mercury chromite (I4₁/amd, No. 141), -3% biaxial strain in the (100) plane, other dimensions held | HSE | computed band gap Eg: 2.8 eV
GaAl₆NAs₆ (Cm, No. 8) | GGA-PBEsol | computed band gap Eg: 0.2 eV
CO2 (Fm-3m), at 4 GPa | rev-vdW-DF2 | computed band gap Eg: 0.0 eV
PbSnBeSe₃ (I4mm, No. 107) | r²SCAN (remark: doubtful: the gap is so narrow that the bands may be crossed or inverted) | computed band gap Eg: 0.1 eV
Mo₃Co₃Cu (R3m, No. 160), at 16 GPa | GGA-PBEsol | computed band gap Eg: 0.0 eV
Sc3ZrPt2 (P4/mmm) | HSE | computed band gap Eg: 0.0 eV
Ba₂SrCu₃As₃ (R32, No. 155), R32 order with 67% unlike pairs | r2SCAN+SOC | computed band gap Eg: 0.0 eV
HfZr4C4As (I4/mmm) | HSE | computed band gap Eg: 0.0 eV
barium molybdate(VI) (I4₁/a, No. 88), at 16 GPa | DD-RSH-CAM | computed band gap Eg: 7.0 eV [experimental value: BaMoO4 (scheelite, I41/a) at ambient pressure: optical gap 4.3 eV (powder, solid-state synthesis at 900 C, crystallite size 154 nm, UV-Vis absorption)]
B₇PAs₂Sb₄ (R3m, No. 160) | HSE | computed band gap Eg: 1.1 eV
Ba₂CdB₂O₆ (R-3m, No. 166), on the lattice of Ba2MgB2O6 | HSE | computed band gap Eg: 5.6 eV
NiIrGe2 (P21/c) | r²SCAN | computed band gap Eg: 0.0 eV